Calculations on a (110) thin film of ScAuAgGa (thickness t ≈ 9 Å) with r2SCAN yield a WF of 4.05 eV.
With HISS, we obtain for a (100)-oriented surface of Pt5Zn2Al (Pbam, orthorhombic) (t_film = 13.5 Å) a WF of 5.00 eV.
With PBEsol, we obtain for a (100)-oriented surface of PtPd4Cu4 (I4/mmm, tetragonal) (t_film = 8.0 Å) a WF of 4.92 eV.
With r2SCAN, we obtain for a (100)-oriented surface of Ta4FeCo (I422, tetragonal) (t_film = 6.0 Å) a WF of 3.43 eV.
Calculations on the (110) surface of MgTiTa (P4/nmm) (9.2 Å film) with HSEsol yield a WF of 4.16 eV.
With HSE06, we obtain for a (001)-oriented surface of VPt5Ni6 (Immm, orthorhombic) (t_film = 16.9 Å) a WF of 5.07 eV.
Calculations on a (100)-oriented surface of Zr2TiSi2 (P4/mbm, tetragonal) (t_film = 3.4 Å) with HISS yield a WF of 3.59 eV.
With r2SCAN, we obtain for the (10-10) surface of Ti2ZnN (P63/mmc) (12.9 Å film) a WF of 3.95 eV.
Calculations on As substituting for S (site 2 of 3) in a sheet of WMoS3Se (5.56% As) with r2SCAN+rVV10 (remark: doubtful) yield a WF of 5.70 eV.
Calculations on a (0001)-oriented surface of TaNi3 (R-3m, rhombohedral) (t_film = 19.2 Å) with HSE06 yield a WF of 5.03 eV.
With r2SCAN, we obtain for a (110)-oriented surface of MgLaNiAl (Cmc21, orthorhombic) (t_film = 11.9 Å) a WF of 4.09 eV.
With HSE06+D3(BJ), we obtain for a freestanding sheet of NdTe3 (Cmcm, orthorhombic) (layer count 1) (remark: doubtful: this k-mesh is coarse for a metal) a WF of 5.19 eV.
In the lab, USi2 (phase not stated) shows a work function of 3 eV (thermionic emission). With HSEsol, we obtain for the (100) surface of USi2 (I41/amd) (3.8 Å film) a WF of 3.29 eV.
Calculations on a (101)-oriented surface of RhPd5 (P4/mmm, tetragonal) (t_film = 10.6 Å) with r2SCAN+SOC yield a WF of 4.81 eV.
With HSE06, we obtain for a (001)-oriented surface of LaYGe3 (Cmcm, orthorhombic) (t_film = 6.0 Å) a WF of 3.56 eV.
With r2SCAN, we obtain for a (100) film of Fe2CoPdNi2 (about 11 Å thick (on the ordered crystal's own axes)) a WF of 4.23 eV.